Calculated properties

L12-ordered Pt3Cu was studied in r²SCAN, where its shear modulus μ equals 77 GPa and its E equals 209 GPa. Within r²SCAN, rhombohedral Ca4TiGe3O12 in R-3, #148 is found to have a shear modulus μ of 69 GPa and an E of 179 GPa. Within r2SCAN+rVV10, monoclinic Nb2WMo2O14 in Cm, #8 is found to have a shear modulus μ of 54 GPa and an E of 135 GPa. WSi in Pnma was studied in r²SCAN, where its shear modulus μ equals 138 GPa and its E equals 347 GPa. Within r2SCAN+U, tetragonal TlBa4Mo5O20 in I4_1/a, #88 is found to have a shear modulus μ of 21 GPa and an E of 56 GPa. Within r2SCAN+U, NiGa3V4O16 in P-1 is found to have a shear modulus μ of 62 GPa and an E of 155 GPa. Within r2SCAN+rVV10, tetragonal Pb2BiO2I2F in P4/nmm, #129 is found to have a shear modulus μ of 18 GPa and an E of 46 GPa. Within LDA, orthorhombic LaThNiN in Cmcm, #63 is found to have a shear modulus μ of 50 GPa and an E of 129 GPa. orthorhombic Ba2BiInS5 in Cmc2_1, #36 was studied in r2SCAN+rVV10, where its shear modulus μ equals 23 GPa and its E equals 60 GPa. Within r²SCAN, orthorhombic Ti7MoN8 in Cmmm, #65 is found to have a shear modulus μ of 189 GPa and an E of 469 GPa. tetragonal CeSi (cerium monosilicide) in I4_1/amd, #141 was studied in r²SCAN, where its shear modulus μ equals 39 GPa and its E equals 98 GPa. tetragonal SrCa3Cu4N4 in P-42m, #111 was studied in r²SCAN, where its shear modulus μ equals 50 GPa and its E equals 128 GPa. Within r2SCAN+U+rVV10, tetragonal NbVO5 in P4/n, #85 is found to have a shear modulus μ of 51 GPa and an E of 114 GPa. tetragonal CsNa2Ba2H5Br2 in I4/mmm, #139 was studied in r²SCAN, where its shear modulus μ equals 17 GPa and its E equals 41 GPa. LaTiClF6 in P21/m was studied in r²SCAN, where its shear modulus μ equals 30 GPa and its E equals 78 GPa. Y3BiO6 in Ia-3 was studied in GGA-PBEsol, where its shear modulus μ equals 56 GPa and its E equals 150 GPa.